formula	symmetry	case	expt.	method	remark	result
WSi<sub>4</sub>C<sub>5</sub>	P3m1, #156	-	-	PET-MAD-S 1.6 (machine-learned potential)	-	atomic volume 10.8 Å³/atom
MgLi<sub>2</sub>SiS<sub>4</sub>	I-42m, #121	on the lattice of MgLi2SiSe4	-	PBEsol	-	median photon energy of the optical transitions 6.614 eV
iron disilicide	Cmce, #64	-3% biaxial strain in the (010) plane	-	HSE06	-	largest Fe–ligand distance in the first coordination shell 2.402 Å; strain perpendicular to the (010) plane 1.631 %
Ti<sub>2</sub>InN	R3m, #160	-	-	r2SCAN	-	D(E) averaged from about 0.2 eV below to about 0.2 eV above E<sub>F</sub> 0.551 states/eV per atom; average v<sub>F</sub> 2.901 10⁵ m/s
Zn<sub>2</sub>AlBiO<sub>6</sub>	R3, #146	-	-	r2SCAN	-	enthalpy of formation -1.79 eV atom⁻¹
ZrTi<sub>2</sub>Pd<sub>5</sub>	Imm2, #44	-	-	HSE06	doubtful: it includes the strain energy of another functional's geometry	enthalpy of formation -0.79 eV atom⁻¹
KMnVF6	P312	-	-	SCAN	-	maximum site-projected spin moment 4.617 μB
KTlZn<sub>2</sub>Bi<sub>2</sub>	P-3m1, #164	-	-	SevenNet-l3i5 (machine-learned potential)	-	enthalpy of formation -0.15 eV atom⁻¹
BeCdO2	I-42d	-	-	r2SCAN	-	atomic volume 10.4 Å³/atom
GdYIn2Al4	P4/mmm	-	-	MACE-MPA-0 (machine-learned potential)	-	bulk modulus B 63 GPa
wurtzite ZnTe	P63mc	+2% uniaxial strain along [11-20]	unstrained ZnTe (phase not stated): hole mass = 0.6 m_e (directional geometric average mass)	LDA (VWN)	-	harmonic average of the effective mass of holes over crystal directions 0.185 m_e
Sr2TiSnO6	Fm-3m	-	-	r2SCAN	-	theoretical energy gap 3.57 eV
YHf<sub>2</sub>Al<sub>4</sub>	I4/mmm, #139	-	-	r2SCAN	-	atomic volume 20.1 Å³/atom
Mn<sub>2</sub>CoSi<sub>3</sub>	Cmmm, #65	+1.5% uniaxial strain along [100]	-	PBEsol+DMFT	-	theoretical energy gap 0.00 eV
LaCuZnGe<sub>2</sub>	I-4m2, #119	-	-	PBEsol	-	atomic volume 18.3 Å³/atom
MgZn5Se2Te4	P3m1	+2.25% uniaxial strain along [1-100], other dimensions held	-	vdW-DF3-opt2	-	theoretical min. direct gap 0.530 eV